ωB97M-V/SMD//B3LYP-D4 run on aqueous H2O2 oxidation, with HCl participating, of the Si–Ge bond in a cluster mimicking SiGe (SiH3-GeH3), 3 further explicit waters, etchant at 1 mol/L, its parts already together, one-step oxidation (remark: this method missed its lab check; ωB97M-V's barriers for Ge and SiGe are far above those from measured etch rates) finished: gas-phase electronic energy term in the Gibbs free energy barrier ΔG‡ at 25 °C = 141.6 kJ mol⁻¹, contribution of implicit solvation to the free energy of activation at 25 °C = -55.5 kJ mol⁻¹, zero-point component ΔE_ZPE of the Gibbs activation energy at 25 °C = -3.1 kJ mol⁻¹, thermal enthalpy part of the Gibbs energy barrier at 25 °C = 0.3 kJ mol⁻¹, ΔG‡ − ΔH‡ at 25 °C (entropic term, −TΔS‡) = 47.8 kJ mol⁻¹
ωB97M-V/SMD//B3LYP-D4 run on aqueous In-N scission with H3PO4 as the etching species (In(OH)F(H2O)-NHIn(OH)2(H2O) cluster for InN), 3 further explicit waters, etchant at 1 mol/L, a path on which the metal first binds the new group (remark: this method missed its lab check; the metal has fewer neighbors than in many solids, so may react far more easily than its film; the metal may hold too few waters; ωB97M-V's barriers on metals are below measured ones; forms with a further bridge, which can be much lower, were left out) finished: gas-phase electronic energy term in the Gibbs free energy barrier ΔG‡ at 25 °C = 20.2 kJ mol⁻¹, contribution of implicit solvation to the free energy of activation at 25 °C = 44.3 kJ mol⁻¹, zero-point component ΔE_ZPE of the Gibbs activation energy at 25 °C = 6.2 kJ mol⁻¹, thermal enthalpy part of the Gibbs energy barrier at 25 °C = -4.9 kJ mol⁻¹, ΔG‡ − ΔH‡ at 25 °C (entropic term, −TΔS‡) = 10.9 kJ mol⁻¹
ωB97M-V/SMD//B3LYP-D4 run on reaction in which H3PO4 cleaves the Ti–N bond of Ti(OH)3-NH2, a model fragment of an oxidised titanium nitride surface, in an aqueous medium, 3 further explicit waters, etchant at 1 mol/L, a path on which the metal first binds the new group (remark: this method missed its lab check; the metal has fewer neighbors than in many solids, so may react far more easily than its film; the metal may hold too few waters; ωB97M-V's barriers on metals are below measured ones) finished: gas-phase electronic energy term in the Gibbs free energy barrier ΔG‡ at 25 °C = 59.7 kJ mol⁻¹, contribution of implicit solvation to the free energy of activation at 25 °C = -12.4 kJ mol⁻¹, zero-point component ΔE_ZPE of the Gibbs activation energy at 25 °C = -1.6 kJ mol⁻¹, thermal enthalpy part of the Gibbs energy barrier at 25 °C = 0.9 kJ mol⁻¹, ΔG‡ − ΔH‡ at 25 °C (entropic term, −TΔS‡) = -2.9 kJ mol⁻¹
ωB97M-V/SMD//B3LYP-D4 run on the aqueous cleavage of the Si-O bond of Si(OSiH3)(OH)F-OSiH3 (a cluster model of SiO2) by HO2⁻ (keeping its O-O bond), 3 further explicit waters, etchant at 1 mol/L, associative path (remark: this method missed its lab check) finished: gas-phase electronic energy term in the Gibbs free energy barrier ΔG‡ at 25 °C = 33.6 kJ mol⁻¹, contribution of implicit solvation to the free energy of activation at 25 °C = 27.1 kJ mol⁻¹, zero-point component ΔE_ZPE of the Gibbs activation energy at 25 °C = -1.5 kJ mol⁻¹, thermal enthalpy part of the Gibbs energy barrier at 25 °C = -6.0 kJ mol⁻¹, ΔG‡ − ΔH‡ at 25 °C (entropic term, −TΔS‡) = 14.6 kJ mol⁻¹
ωB97M-V/SMD//B3LYP-D4 run on splitting of the Si–F bond in Si(SiH3)3–F (a cluster mimicking Si after halogen-based etching) by molecular water under aqueous conditions, no further explicit waters, etchant at 1 mol/L, direct path with no adduct (remark: this method missed its lab check) finished: gas-phase electronic energy term in the Gibbs free energy barrier ΔG‡ at 25 °C = 118.2 kJ mol⁻¹, contribution of implicit solvation to the free energy of activation at 25 °C = -26.5 kJ mol⁻¹, zero-point component ΔE_ZPE of the Gibbs activation energy at 25 °C = 8.5 kJ mol⁻¹, thermal enthalpy part of the Gibbs energy barrier at 25 °C = -3.7 kJ mol⁻¹, ΔG‡ − ΔH‡ at 25 °C (entropic term, −TΔS‡) = 30.3 kJ mol⁻¹
ωB97M-V/SMD//B3LYP-D4 run on silicon nitride wet-etch step in which H2O cleaves the Si-N bond of the model cluster SiF3-N(SiH3)2 in aqueous solution, no further explicit waters, etchant at 1 mol/L, associative path (remark: this method missed its lab check; ωB97M-V's Si-N barriers are far below those from measured etch rates) finished: gas-phase electronic energy term in the Gibbs free energy barrier ΔG‡ at 25 °C = 98.1 kJ mol⁻¹, contribution of implicit solvation to the free energy of activation at 25 °C = -11.7 kJ mol⁻¹, zero-point component ΔE_ZPE of the Gibbs activation energy at 25 °C = -0.3 kJ mol⁻¹, thermal enthalpy part of the Gibbs energy barrier at 25 °C = -3.5 kJ mol⁻¹, ΔG‡ − ΔH‡ at 25 °C (entropic term, −TΔS‡) = 31.4 kJ mol⁻¹
ωB97M-V/SMD//B3LYP-D4 run on oxidation by aqueous H2O2 plus NH3 of the Si-Si back bond of SiHF-Si on an edge of an H-capped Si10 cluster ((100) model), 3 further explicit waters, etchant at 1 mol/L, its parts already together, multistep oxidation (remark: this method missed its lab check) finished: gas-phase electronic energy term in the Gibbs free energy barrier ΔG‡ at 25 °C = 15.1 kJ mol⁻¹, contribution of implicit solvation to the free energy of activation at 25 °C = 24.2 kJ mol⁻¹, zero-point component ΔE_ZPE of the Gibbs activation energy at 25 °C = -9.3 kJ mol⁻¹, thermal enthalpy part of the Gibbs energy barrier at 25 °C = 1.6 kJ mol⁻¹, ΔG‡ − ΔH‡ at 25 °C (entropic term, −TΔS‡) = -6.0 kJ mol⁻¹
ωB97M-V/SMD//B3LYP-D4 run on aqueous oxidation of the Si-H bond of Si-H at a corner of a ten-atom cage cut from silicon and capped with H, as on a (111) face (a cluster model of silicon) by H2O2 with NH3, 3 further explicit waters, etchant at 1 mol/L, its parts already together, multistep oxidation (remark: this method missed its lab check; probably too high, as this functional overestimates saddles with a long O-O bond) finished: gas-phase electronic energy term in the Gibbs free energy barrier ΔG‡ at 25 °C = 67.7 kJ mol⁻¹, contribution of implicit solvation to the free energy of activation at 25 °C = -7.8 kJ mol⁻¹, zero-point component ΔE_ZPE of the Gibbs activation energy at 25 °C = 1.1 kJ mol⁻¹, thermal enthalpy part of the Gibbs energy barrier at 25 °C = 1.7 kJ mol⁻¹, ΔG‡ − ΔH‡ at 25 °C (entropic term, −TΔS‡) = 55.2 kJ mol⁻¹
ωB97M-V/SMD//B3LYP-D4 run on Si–N bond cleavage by aqueous HF2⁻ in the silicon nitride cluster model Si(NH2)2(OH)-NHSiH3, 2 further explicit waters, etchant at 1 mol/L, associative path (remark: this method missed its lab check; probably overstates the barrier, as another protonated group would leave first; ωB97M-V's Si-N barriers are far below those from measured etch rates) finished: gas-phase electronic energy term in the Gibbs free energy barrier ΔG‡ at 25 °C = 45.1 kJ mol⁻¹, contribution of implicit solvation to the free energy of activation at 25 °C = 31.5 kJ mol⁻¹, zero-point component ΔE_ZPE of the Gibbs activation energy at 25 °C = -9.5 kJ mol⁻¹, thermal enthalpy part of the Gibbs energy barrier at 25 °C = -0.9 kJ mol⁻¹, ΔG‡ − ΔH‡ at 25 °C (entropic term, −TΔS‡) = 4.2 kJ mol⁻¹
ωB97M-V/SMD//B3LYP-D4 run on hydrolysis of SiF3–NHCH3 (a cluster mimicking SiCN) at the Si–N bond promoted by H3PO4(aq), 3 further explicit waters, etchant at 1 mol/L, associative path (remark: this method missed its lab check; ωB97M-V's Si-N barriers are far below those from measured etch rates) finished: gas-phase electronic energy term in the Gibbs free energy barrier ΔG‡ at 25 °C = 3.9 kJ mol⁻¹, contribution of implicit solvation to the free energy of activation at 25 °C = 86.6 kJ mol⁻¹, zero-point component ΔE_ZPE of the Gibbs activation energy at 25 °C = -17.9 kJ mol⁻¹, thermal enthalpy part of the Gibbs energy barrier at 25 °C = 5.4 kJ mol⁻¹, ΔG‡ − ΔH‡ at 25 °C (entropic term, −TΔS‡) = -16.3 kJ mol⁻¹
ωB97M-V/SMD//B3LYP-D4 run on H2O2 oxidation of the Ge–Ge linkage of Ge(OH)F2-GeH3 (a molecular model of germanium) in water, 3 further explicit waters, etchant at 1 mol/L, multistep oxidation (remark: this method missed its lab check; B3LYP-D4 and ωB97M-V disagree, so the saddle may be misplaced; a lower path may exist; ωB97M-V's barriers for Ge and SiGe are far above those from measured etch rates) finished: gas-phase electronic energy term in the Gibbs free energy barrier ΔG‡ at 25 °C = 75.0 kJ mol⁻¹, contribution of implicit solvation to the free energy of activation at 25 °C = -4.7 kJ mol⁻¹, zero-point component ΔE_ZPE of the Gibbs activation energy at 25 °C = -8.3 kJ mol⁻¹, thermal enthalpy part of the Gibbs energy barrier at 25 °C = 1.1 kJ mol⁻¹, ΔG‡ − ΔH‡ at 25 °C (entropic term, −TΔS‡) = 48.1 kJ mol⁻¹
ωB97M-V/SMD//B3LYP-D4 run on aqueous Zn-S scission with H3PO4 as the etching species (Zn(OH)(H2O)2-SH cluster for ZnS), 3 further explicit waters, etchant at 1 mol/L, a path on which the metal first binds the new group (remark: this method missed its lab check; the metal has fewer neighbors than in many solids, so may react far more easily than its film; the metal may hold too few waters; ωB97M-V's barriers on metals are below measured ones) finished: gas-phase electronic energy term in the Gibbs free energy barrier ΔG‡ at 25 °C = 37.4 kJ mol⁻¹, contribution of implicit solvation to the free energy of activation at 25 °C = 22.1 kJ mol⁻¹, zero-point component ΔE_ZPE of the Gibbs activation energy at 25 °C = -5.4 kJ mol⁻¹, thermal enthalpy part of the Gibbs energy barrier at 25 °C = -0.9 kJ mol⁻¹, ΔG‡ − ΔH‡ at 25 °C (entropic term, −TΔS‡) = 2.3 kJ mol⁻¹
ωB97M-V/SMD//B3LYP-D4 run on Si–N bond cleavage by F⁻ in the silicon nitride cluster model Si(OH)3-NH2 in aqueous solution, 6 further explicit waters, etchant at 1 mol/L, associative path (remark: this method missed its lab check; ωB97M-V's Si-N barriers are far below those from measured etch rates) finished: gas-phase electronic energy term in the Gibbs free energy barrier ΔG‡ at 25 °C = 0.1 kJ mol⁻¹, contribution of implicit solvation to the free energy of activation at 25 °C = -28.9 kJ mol⁻¹, zero-point component ΔE_ZPE of the Gibbs activation energy at 25 °C = 14.8 kJ mol⁻¹, thermal enthalpy part of the Gibbs energy barrier at 25 °C = -0.8 kJ mol⁻¹, ΔG‡ − ΔH‡ at 25 °C (entropic term, −TΔS‡) = 51.8 kJ mol⁻¹
ωB97M-V/SMD//B3LYP-D4 run on Si-Si scission by NH2O⁻(aq) (Si model cluster: SiH(SiH3)F-SiH3), 3 further explicit waters, etchant at 1 mol/L, associative path (remark: this method missed its lab check) finished: gas-phase electronic energy term in the Gibbs free energy barrier ΔG‡ at 25 °C = 79.0 kJ mol⁻¹, contribution of implicit solvation to the free energy of activation at 25 °C = -13.1 kJ mol⁻¹, zero-point component ΔE_ZPE of the Gibbs activation energy at 25 °C = -8.7 kJ mol⁻¹, thermal enthalpy part of the Gibbs energy barrier at 25 °C = 1.9 kJ mol⁻¹, ΔG‡ − ΔH‡ at 25 °C (entropic term, −TΔS‡) = -6.2 kJ mol⁻¹
ωB97M-V/SMD//B3LYP-D4 run on aqueous-phase reaction of HF with GeH2(GeH3)–OH (germanium cluster model) that breaks the Ge–O bond, 3 further explicit waters, etchant at 1 mol/L, associative path (remark: this method missed its lab check) finished: gas-phase electronic energy term in the Gibbs free energy barrier ΔG‡ at 25 °C = 42.0 kJ mol⁻¹, contribution of implicit solvation to the free energy of activation at 25 °C = -28.7 kJ mol⁻¹, zero-point component ΔE_ZPE of the Gibbs activation energy at 25 °C = 0.9 kJ mol⁻¹
ωB97M-V/SMD//B3LYP-D4 run on aqueous-phase scission of the tungsten–oxygen bond in WO2(OH)-OWO2OH (a molecular model for WO3) by the HF2⁻ ion, 2 further explicit waters, etchant at 1 mol/L, a path on which the metal first binds the new group (remark: this method missed its lab check; rough, as its top isn't a saddle; the metal has fewer neighbors than in many solids, so may react far more easily than its film; the metal may hold too few waters; ωB97M-V's barriers on metals are below measured ones; forms with a further bridge, which can be much lower, were left out) finished: gas-phase electronic energy term in the Gibbs free energy barrier ΔG‡ at 25 °C = -0.1 kJ mol⁻¹, contribution of implicit solvation to the free energy of activation at 25 °C = 49.0 kJ mol⁻¹, zero-point component ΔE_ZPE of the Gibbs activation energy at 25 °C = -7.5 kJ mol⁻¹, thermal enthalpy part of the Gibbs energy barrier at 25 °C = 0.0 kJ mol⁻¹, ΔG‡ − ΔH‡ at 25 °C (entropic term, −TΔS‡) = -3.1 kJ mol⁻¹
ωB97M-V/SMD//B3LYP-D4 run on aqueous-phase scission of the indium–phosphorus bond in In(OH)2(H2O)-PH2 (a molecular model for InP) by the OH⁻ ion, 6 further explicit waters, etchant at 1 mol/L, hydrolysis (remark: this method missed its lab check; the metal has fewer neighbors than in many solids, so may react far more easily than its film; the metal may hold too few waters; ωB97M-V's barriers on metals are below measured ones) finished: gas-phase electronic energy term in the Gibbs free energy barrier ΔG‡ at 25 °C = 102.0 kJ mol⁻¹, contribution of implicit solvation to the free energy of activation at 25 °C = 10.9 kJ mol⁻¹, zero-point component ΔE_ZPE of the Gibbs activation energy at 25 °C = -10.5 kJ mol⁻¹, thermal enthalpy part of the Gibbs energy barrier at 25 °C = 2.3 kJ mol⁻¹, ΔG‡ − ΔH‡ at 25 °C (entropic term, −TΔS‡) = -5.4 kJ mol⁻¹
ωB97M-V/SMD//B3LYP-D4 run on aqueous reaction Si(NH2)(OH)2-NHSiH3 + F⁻ + NH4⁺ (Si–N cleavage, silicon nitride cluster model), 3 further explicit waters, etchant at 1 mol/L, its parts already together, associative path (remark: this method missed its lab check; probably overstates the barrier, as another protonated group would leave first; ωB97M-V's Si-N barriers are far below those from measured etch rates) finished: gas-phase electronic energy term in the Gibbs free energy barrier ΔG‡ at 25 °C = 88.3 kJ mol⁻¹, contribution of implicit solvation to the free energy of activation at 25 °C = -28.9 kJ mol⁻¹, zero-point component ΔE_ZPE of the Gibbs activation energy at 25 °C = -7.6 kJ mol⁻¹, thermal enthalpy part of the Gibbs energy barrier at 25 °C = -5.0 kJ mol⁻¹, ΔG‡ − ΔH‡ at 25 °C (entropic term, −TΔS‡) = 13.5 kJ mol⁻¹
ωB97M-V/SMD//B3LYP-D4 run on aqueous-phase scission of the Si–Si bond in SiH3-SiH3 (a molecular model of silicon) by HF, no further explicit waters, etchant at 1 mol/L, direct path with no adduct (remark: this method missed its lab check) finished: gas-phase electronic energy term in the Gibbs free energy barrier ΔG‡ at 25 °C = 174.6 kJ mol⁻¹, contribution of implicit solvation to the free energy of activation at 25 °C = -14.1 kJ mol⁻¹, zero-point component ΔE_ZPE of the Gibbs activation energy at 25 °C = -1.4 kJ mol⁻¹, thermal enthalpy part of the Gibbs energy barrier at 25 °C = -2.3 kJ mol⁻¹, ΔG‡ − ΔH‡ at 25 °C (entropic term, −TΔS‡) = 30.0 kJ mol⁻¹
ωB97M-V/SMD//B3LYP-D4 run on cleavage of the Si–Si bond in the Si cluster model Si(SiH3)2(OH)-SiH3 by NH3 in water, 3 further explicit waters, etchant at 1 mol/L, associative path (remark: this method missed its lab check; rough, as its top isn't a saddle) finished: gas-phase electronic energy term in the Gibbs free energy barrier ΔG‡ at 25 °C = 100.5 kJ mol⁻¹, contribution of implicit solvation to the free energy of activation at 25 °C = -50.8 kJ mol⁻¹, zero-point component ΔE_ZPE of the Gibbs activation energy at 25 °C = 9.4 kJ mol⁻¹, thermal enthalpy part of the Gibbs energy barrier at 25 °C = -4.0 kJ mol⁻¹, ΔG‡ − ΔH‡ at 25 °C (entropic term, −TΔS‡) = 62.1 kJ mol⁻¹
ωB97M-V/SMD//B3LYP-D4 run on acidic hydrolysis of Si(OH)3-OSi(NH2)3 (a SiON cluster model) at the Si-O bond by H3O⁺ in aqueous solution, 3 further explicit waters, etchant at 1 mol/L, associative path (remark: this method missed its lab check) finished: gas-phase electronic energy term in the Gibbs free energy barrier ΔG‡ at 25 °C = 135.4 kJ mol⁻¹, contribution of implicit solvation to the free energy of activation at 25 °C = -41.6 kJ mol⁻¹, zero-point component ΔE_ZPE of the Gibbs activation energy at 25 °C = 0.4 kJ mol⁻¹, thermal enthalpy part of the Gibbs energy barrier at 25 °C = 1.1 kJ mol⁻¹, ΔG‡ − ΔH‡ at 25 °C (entropic term, −TΔS‡) = -2.9 kJ mol⁻¹
ωB97M-V/SMD//B3LYP-D4 run on the aqueous cleavage of the Ti-O bond of Ti(OH)3-OSi(OH)3 (a cluster model of a silicate of Ti) by OH⁻, 3 further explicit waters, etchant at 1 mol/L, hydrolysis (remark: this method missed its lab check; the vibrations don't confirm a saddle; the metal has fewer neighbors than in many solids, so may react far more easily than its film; the metal may hold too few waters; ωB97M-V's barriers on metals are below measured ones; forms with a further bridge, which can be much lower, were left out) finished: gas-phase electronic energy term in the Gibbs free energy barrier ΔG‡ at 25 °C = 63.3 kJ mol⁻¹, zero-point component ΔE_ZPE of the Gibbs activation energy at 25 °C = -7.0 kJ mol⁻¹, thermal enthalpy part of the Gibbs energy barrier at 25 °C = 0.3 kJ mol⁻¹, ΔG‡ − ΔH‡ at 25 °C (entropic term, −TΔS‡) = -5.4 kJ mol⁻¹
ωB97M-V/SMD//B3LYP-D4 run on Si nitride Si-N scission by HF (Si(NH2)3-NH2 cluster, aqueous phase), 6 further explicit waters, etchant at 1 mol/L, associative path (remark: this method missed its lab check; ωB97M-V's Si-N barriers are far below those from measured etch rates) finished: gas-phase electronic energy term in the Gibbs free energy barrier ΔG‡ at 25 °C = 60.7 kJ mol⁻¹, contribution of implicit solvation to the free energy of activation at 25 °C = -40.6 kJ mol⁻¹, zero-point component ΔE_ZPE of the Gibbs activation energy at 25 °C = 2.3 kJ mol⁻¹, thermal enthalpy part of the Gibbs energy barrier at 25 °C = -2.9 kJ mol⁻¹, ΔG‡ − ΔH‡ at 25 °C (entropic term, −TΔS‡) = 5.5 kJ mol⁻¹
ωB97M-V/SMD//B3LYP-D4 run on the aqueous cleavage of the In-O bond of In(OH)2(H2O)-OIn(OH)2(H2O) (a cluster model of In2O3) by HF, 3 further explicit waters, etchant at 1 mol/L, a path on which the metal first binds the new group (remark: this method missed its lab check; the metal has fewer neighbors than in many solids, so may react far more easily than its film; the metal may hold too few waters; ωB97M-V's barriers on metals are below measured ones; forms with a further bridge, which can be much lower, were left out) finished: gas-phase electronic energy term in the Gibbs free energy barrier ΔG‡ at 25 °C = 47.5 kJ mol⁻¹, contribution of implicit solvation to the free energy of activation at 25 °C = -13.1 kJ mol⁻¹, zero-point component ΔE_ZPE of the Gibbs activation energy at 25 °C = 0.7 kJ mol⁻¹, thermal enthalpy part of the Gibbs energy barrier at 25 °C = -4.1 kJ mol⁻¹, ΔG‡ − ΔH‡ at 25 °C (entropic term, −TΔS‡) = 7.4 kJ mol⁻¹